DFT results

We ran r²SCAN + T-matrix and Boltzmann transport on a substitutional Co impurity at the Ga site in hexagonal GaN (defect charge +2, conc. 1E20 cm-3, w/o free-carrier scattering, directional avg.) (remark: this method missed its lab check on dopants that give free carriers; the change in the bonds probably reaches beyond the atoms calculated) and found that its LTC at 300 K with the defect modelled solely by its mass difference ΔM is 228 W/(m K).
When interstitial Be in amorphous Ta4N5 (largest interstitial voids as initial sites, relaxed, arithmetic mean over sites) is calculated with r²SCAN (remark: this method missed its lab check; a learned potential made the glass; an estimate, as the glass settled further at some sites; single hops understate the barrier to diffusion), the solution energy at the transition state of the lowest-barrier hop (bulk Be reference) is 0.73 eV.
When an O atom (of a hydroxyl; neighbours Ga at 1.88 Å (which has 4 O), Ga at 1.89 Å (4 O); H at 0.998 Å; 1.0 Å from the defect) at an O vacancy holding two H (charge +2; as one H on metal and a hydroxyl; the missing O was bonded to 2 Ga and 2 Zn; nearest metals Ga at 1.9 Å, Zn at 1.9 Å, Ga at 2.4 Å, Zn at 2.5 Å and Zn at 3.3 Å) in Ga-Zn-O in the amorphous phase (Ga:Zn at. ratio 2:1) is calculated with r²SCAN ΔSCF (remark: a learned potential made the glass; without the cell's charged background, about 0.2 eV higher per unit of positive charge), the O 1s core-level shift (CLS) from the mean O binding energy in the pristine film is 1.79 eV.
We ran PBEsol ΔSCF on r²SCAN+rVV10 geometries on an N atom (in C2H6N; bonded to 2 C, and to 2 Ir of the surface) of the adsorbed product of the step Ti(NMe2)3* → Ti(NMe2)2* + NMe2* (earlier: Ti(NMe2)4 dissociates at its bond to NMe2) on bare Ir(111) (coverage 0.98 per nm²) (remark: its lab check passed, but had no case like this; the product may have lower forms) and found that its BE(N 1s) relative to the Fermi edge with single-line experimental calibration is 398.94 eV.
We ran HSE06-D3(BJ)//r²SCAN+rVV10 on the etch step (*Ge)2(*GeH)Ge• + CCl4(g) → (*Ge)2(*GeH)GeCl + CCl3(g) (the dangling bond taking Cl from CCl4) on Ge(100)-(2×1):H with one H per dimer atom (simulation cell of 1.28 nm²) (remark: its k-points omit Γ, so the gap may be too wide) and found that its computed electronic gap of the starting thin slab model, counting surface states is 1.09 eV, its highest occupied level of the slab relative to the vacuum level before reaction is -5.11 eV, its E_LUMO (slab, before reaction, vs. vacuum) is -4.02 eV, its computed transition-state bandgap of the thin slab with surface states is 0.98 eV, its computed thin-slab band gap including surface states after the reaction step and removal of any gaseous product is 1.75 eV and its highest occupied orbital energy ε_HOMO of the slab relative to E_vac (post-step, any volatile product removed) is -5.42 eV.
We ran r²SCAN+rVV10 on a free-standing Hf0.5Zr0.5O2 slab (parent phase: polar orthorhombic Pca21, orientation: (100), cation layers: 6) (polarization along c, layer-ordered Hf/Zr, 1×2 surface cell, clean faces, 1 Mg on Hf sites and 1 O vacancy per 51 Å², dopants in the surface cation layer on the side whose vacuum level was lower in the undoped film) (remark: not checked against measurements) and found that its solution energy of Mg taking up rock-salt MgO and giving off monoclinic HfO2 is 0.204 eV per Mg and its doping-induced shift in the vacuum-level offset (high-E_vac side minus low-E_vac side, as assigned before doping) is 0.08 eV.
When S/Rh(111) with 5.4 S atoms nm⁻² adsorbed on the originally clean surface (surface area of 0.75 nm² per cell) is calculated with r²SCAN+rVV10 (remark: r2SCAN+rVV10's magnetism here may be an artefact), the initial-state mean Bader charge of the surface rhodium atoms that go on to bond 1 added S is -0.05 e, the mean net atomic charge (Bader) after modification, surface Rh with 1 added S neighbours is 0.08 e, the initial mean bond distance to back-bonded Rh neighbors, intact bonds, for surface Rh that takes up 1 added S is 2.668 Å and the mean bond distance from surface Rh carrying 1 added S to its back-bonded Rh neighbors, intact bonds, after modification is 2.683 Å.
We ran r²SCAN on interstitial P in AlCo in Pm-3m, no. 221 (another low-energy configuration, P with 3 Co and 2 Al neighbors and 1.03 Å from the closest Co site of the perfect crystal, host Co pushed off-site) (remark: run without spin, though r2SCAN would give the crystal moments) and found that its q_Bader(P) is -1.42 e and its Bader atomic volume of phosphorus is 15.5 Å^3.
When a substitutional Ag impurity at the In site in bixbyite In2O3 in Ia-3, no. 206 (charge +1, spin 1/2, on the In site with 6 O at a mean 2.18 Å, about Ci symmetry, nucleus: O with 1 Ag at 2.04 Å and 3 In at 2.21 to 2.26 Å, 2.04 Å from the atom with the most spin, mean of 4 alike) is calculated with DD-PBE0 on HSE06 geometries, the Fermi contact hyperfine coupling a_iso of ¹⁷O is -9.23 MHz, the ¹⁷O anisotropic HFCC A_aniso (A∥ = A_iso + 2A_aniso) is -6.61 MHz, the ¹⁷O nuclear quadrupole coupling e²Qq/h is -7.47 MHz and the spin-up minus spin-down electron count in the atom's Voronoi cell is 0.035 electrons.
We ran rev-vdW-DF2 with HSE06 band edges on Gd on Al's site in GaAl3P4 in P-43m (an ordered alloy, with the pure elements as reservoirs) (remark: the guest's 4f shell is frozen; not checked against measurements) and found that its E_form (EF at midgap) is 0.58 eV and its defect charge state q (EF at midgap) is 0.00 e.
We ran r²SCAN with half a core hole on an O atom (of a hydroxyl; neighbours In at 2.09 Å (which has 5 O), In at 2.17 Å (6 O); H at 0.980 Å; 0.98 Å from the defect) at interstitial H (charge +1; as a hydroxyl; nearest metals Zn at 2.3 Å, In at 2.6 Å, In at 2.8 Å, In at 2.9 Å and Zn at 3.2 Å) in In-Zn-O in the amorphous phase (In:Zn at. ratio 1:2) (1 eV broadening, energies calibrated against the measured ZnO peak) (remark: such values missed their lab check; a learned potential made the glass) and found that its O K-edge absorption onset at a cross section of 0.25 Mb is 533.28 eV, its O K-edge XAS centroid (528–548 eV) is 539.72 eV, its location of the 1st of 2 maxima in the O K-edge absorption cross-section is 536.1 eV and its energy of the 2nd of 2 peaks in the O K-edge XANES is 539.7 eV.
When the band of the antisymmetric Si-C stretch of CH3 bonded to Si (mixed with the rock of CH3 bonded to Si; one mode per cell) at the reacting site after the step Si-H* + SiMe3Cl → Si-SiMe3* + HCl on Si(100)-(2×1):H with one H bonded to each Si of every dimer (in-plane cell area of 1.2 nm²) is calculated with PBEsol (remark: the product may have lower forms), the harmonic vibrational frequency is 671 cm⁻¹.
We ran HSE06 on r²SCAN+rVV10 geometries on a free-standing ZrO2 slab (parent phase: polar orthorhombic Pca21, orientation: (011), cation layers: 8) (polar axis [001], replacements of 3 O by 2 N, 1 per side per 38 Å² cell) (remark: not checked against measurements) and found that its vacuum level difference between the polar faces (positive minus negative) is -0.63 eV.
When the band of the symmetric C-H stretch of CH2 bonded to C and Ru (2 modes per cell) at the reacting site after the step Ru(dmbd)(CO)3 → Ru(dmbd)(CO)2* + CO* (dmbd = 2,3-dimethylbutadiene) on bare W(110) (1.1 nm² cell) is calculated with rev-vdW-DF2 (remark: the product may have lower forms), the average length of the stretching bonds is 1.093 Å.
When an In atom (neighbours O at 2.08, 2.09, 2.12, 2.20 and 2.33 Å; nearest metal Zn at 2.94 Å; 7.58 Å from the defect) at an O vacancy holding one H (charge 0; as H on metal; the missing O was bonded to 2 In and 2 Zn; nearest metals Zn at 1.7 Å, Zn at 1.8 Å, Ga at 2.7 Å, In at 2.7 Å and Ga at 3.3 Å) in melt-quenched amorphous InGaZnO4 (quench rate 270 K/ps) is calculated with r²SCAN (remark: not checked against measurements; a learned potential made the glass; it may ionize in a larger cell; this method's Ga and In couplings were 30 to 70% too small in two measured radicals; the isotropic part lacks core polarization; this form is never the stable one in HSE06), the isotropic hyperfine constant A_iso of ¹¹⁵In is 97.2 MHz, the principal value of A(¹¹⁵In) with the smallest magnitude is 96.1 MHz, the principal ¹¹⁵In hyperfine coupling constant of intermediate magnitude is 96.3 MHz and the ¹¹⁵In hyperfine coupling tensor principal component (largest in magnitude) is 99.1 MHz.
We ran r²SCAN on one impact of a neutral 25 eV Cl atom on pristine molybdenum (110) surface (perpendicular incidence, nominal impact point 0.1 Å from the topmost Mo, incidence axis 0.10 Å from Mo in the top layer and 1.47 Å from Mo 2.1 Å below that layer, Ts = 0 K, evaluated at the projectile's force maximum) (remark: not checked against measurements; one trajectory, not a mean) and found that its relative potential energy (reference: substrate at rest, projectile far from the surface) is 18.47 eV.